Simulation summary

A15 Nb3Rh, Mn substitutional on Nb (MnNb), substituted fraction x = 1/24 | HSE06 (remark: doubtful) | total magnetic moment per cell: 4.17 μB
Sr3Ca5 in R-3m, (11-20) surface, 10.0 Å film | optB88-vdW (remark: doubtful) | N(E) within ~0.2 eV of E_F: 1.472 states/eV per atom
monoclinic MgAu2F8 in P2_1/c, Bi substitutional on Mg (BiMg), substituted fraction x = 1/4 | HISS | calculated E_gap (HOMO-LUMO): 3.599 eV | total magnetic moment per cell: 1 μB | largest atomic spin magnetic moment: 0.688 μB
trigonal InGa2PAs2 in P3m1, Se substitutional on P (SeP) (site 2 of 2), substituted fraction x = 1/8 | r2SCAN | unit-cell parameter a: 4.075 Å | c-axis lattice parameter: 20.08 Å | mean dopant–neighbour distance over the 4 closest atoms: 2.610 Å | change in average atomic volume: 1.349 %
TiMo2NbC4 in C2/m | PBEsol | N(E) within ~0.2 eV of E_F: 0.274 states/eV per atom | arithmetic mean of the Voigt and Reuss shear moduli: 215.4 GPa | VRH-averaged elastic modulus E: 529.6 GPa | ν_H: 0.229 | longitudinal wave speed c_L in a polycrystal: 8.932 km/s | shear sound speed (polycrystalline): 5.293 km/s
orthorhombic TiCo2Ga3 in Cmcm | PBEsol | heat of formation: -0.4 eV per atom
tetragonal CsKTl2Se4 in I422 | r2SCAN | direction-averaged hole mass m_h (harmonic mean): 0.678 mₑ | arithmetic mean of the Voigt and Reuss shear moduli: 11.06 GPa | VRH-averaged elastic modulus E: 28.05 GPa | mixing energy relative to KTlSe2 and CsTlSe2 in the I4/mcm structure: 13.08 meV/atom | ν_H: 0.268 | longitudinal wave speed c_L in a polycrystal: 2.470 km/s
tetragonal Tl2ZnSiTe4 in I-42m, (100)-oriented surface, film 16.7 angstroms in thickness | PBEsol | calculated E_g: 0.5 eV
Sr4NiPt11Ga16 in I4mm | r2SCAN | N(E) within ~0.4 eV of E_F: 0.400 states/eV per atom
NaLi3Mn2Br4Cl4 in Pm | SCAN (remark: doubtful: it includes the strain energy of another functional's geometry) | heat of formation: -1.7 eV per atom
rhombohedral BaCa2Zn2Ga2 in R-3m, (11-20)-oriented surface, film 11.4 angstroms in thickness | HSE06 | N(E) within ~0.2 eV of E_F: 0.387 states/eV per atom
wolframite InTaO4, Au substitutional on In (AuIn), substituted fraction x = 1/4 | HSE06 | unit-cell parameter a: 4.845 Å | b lattice parameter: 5.864 Å | c-axis lattice parameter: 5.142 Å | mean dopant–neighbour distance over the 6 closest atoms: 2.176 Å | change in average atomic volume: 0.806 %